Computed values

compound; space group; functional; superconducting temperature by isotropic Eliashberg theory [K]
molybdenum triboride; R-3m; isotropic Eliashberg theory in r²SCAN; 0.0
RuCaSi; P4/nmm; isotropic Eliashberg theory in PBEsol; 0.0
PtCuBe2; Fm-3m; isotropic Eliashberg theory in PBEsol; 1.1
HgPdBa2; Fm-3m; isotropic Eliashberg theory in PBEsol; 1.3
tetratin triphosphide; R-3m; isotropic Eliashberg theory in PBEsol; 0.2
CuZr4Ge; I422; isotropic Eliashberg theory in PBEsol; 3.9
Al2SrBaSi2; Pmm2; isotropic Eliashberg theory in PBEsol; 5.2
NbS; P-6m2; isotropic Eliashberg theory in PBEsol; 3.0